First-principles data

Calculations on initially bare Au(100), after adsorbing 3.0 I per nm² (1.34 nm² cell) with r²SCAN+rVV10 (remark: from a provisional projection) yield a pre-modification mean ICOHP of the Au-Au back bonds that survive, at surface Au that becomes bonded to 1 added I of -0.71 eV and a mean ICOHP of the intact Au–Au back bonds after modification, for surface Au bonded to 1 added I of -0.64 eV.